LAK on r2SCAN geometries gives an In atom (bonded to 4 O and 1 H; to 5 O without the defect; 2.17 Å from the defect) at an O vacancy holding two H (charge 0; as two H on metals; the missing O was bonded to 2 In, 1 Ga and 1 Zn; nearest metals Ga at 1.8 Å, In at 2.2 Å, In at 2.3 Å, Zn at 2.3 Å and In at 3.6 Å) in InGaZnO4 (amorphous, quench rate = 270 K/ps) (remark: such values missed their lab check, which had only other elements; a learned potential made the glass) a quadrupole coupling C_Q of ¹¹⁵In of -81 MHz.